{"formula": "diamond-cubic Ge", "sg": "Fd-3m", "case": "interstitial Zn, at the measured lattice, charge +1, spin 1/2, about Td symmetry, nucleus: Ge with 4 Ge at 2.44 to 2.45 Å, 8.5 Å from the atom with the most spin, mean of 12 alike", "xc": "HSE", "remark": "probably depends on the cell's size; the isotropic part lacks core polarization", "⁷³Ge principal hyperfine coupling constant of smallest magnitude [MHz]": -1.62, "intermediate-magnitude principal value of the ⁷³Ge hyperfine tensor [MHz]": -1.67, "principal component of A(⁷³Ge) with the largest absolute value [MHz]": -1.90}
{"formula": "rutile GeO2", "case": "chromium dopant on a germanium site, charge +1, spin 1/2, about D2h symmetry, nucleus: Ge with 6 O at 1.87 to 1.96 Å, 3.46 Å from the atom with the most spin, mean of 4 alike", "xc": "HSE", "remark": "the isotropic part lacks core polarization", "⁷³Ge principal hyperfine coupling constant of smallest magnitude [MHz]": -2.89, "intermediate-magnitude principal value of the ⁷³Ge hyperfine tensor [MHz]": -2.90, "principal component of A(⁷³Ge) with the largest absolute value [MHz]": -3.63}